DFT results

compound  space group  case  theory  remark  result
gas-phase abstraction Ru(CH2CHCHCH2)(PhEt) + O → Ru(cyclo[C(CH2CH2)CHCHCHCHCH])(CH2CHCHCH2) + OH  -  PhEt: ethylbenzene  transition-state theory with Eckart tunneling on PW6B95-D3(BJ)//ωB97X-D3(BJ) (ωB97X-V for some structures)  not checked against measurements; in ωB97M-V at 300 °C it's limited by collisions, so only an upper bound; overstated, as the saddle lies below the reactants; the pair may be trapped as a complex  log10(k_∞/cm³ molecule⁻¹ s⁻¹) at 100 °C -9.2; log10(k_∞/cm³ molecule⁻¹ s⁻¹) at 200 °C -9.2; log10(k_∞/cm³ molecule⁻¹ s⁻¹) at 300 °C -9.2; log10(k_∞/cm³ molecule⁻¹ s⁻¹) at 400 °C -9.1
bulk InSb (F-43m) in which 3.12% of the indium sites are occupied by scandium (impurity density 4.5×10²⁰ cm⁻³)  -  periodic array of neutral dopants, at the undoped r2SCAN+rVV10 lattice, no spin-orbit coupling  LAK on r2SCAN geometries  not checked against measurements  theoretical undoped band-gap energy E_g0 0.346 eV; theoretical gap between occupied and unoccupied bands of the doped supercell at the sampled k-points 0.504 eV
amorphous In-Zn oxide (In:Zn = 2:1)  -  O atom (bonded to 4 In; 3.17 Å from the defect) at an O vacancy (charge 0; the missing O was bonded to 3 In; nearest metals In at 1.6 Å, In at 2.0 Å, In at 2.1 Å, Zn at 3.6 Å and Zn at 3.6 Å)  HSE06 on r2SCAN geometries  such values missed their lab check; a learned potential made the glass; the sign means little, as η is near 1  C_Q (e²qQ/h) of ¹⁷O 1.89 MHz
ScAl  Pm-3m  free-standing 1.36 nm diameter [110] nanowire, 36 atoms per repeat, as Al18Sc18  r2SCAN  this method missed its lab check on elements' work functions; magnetic here, unlike the bulk, perhaps spuriously  work function Φ 3.57 eV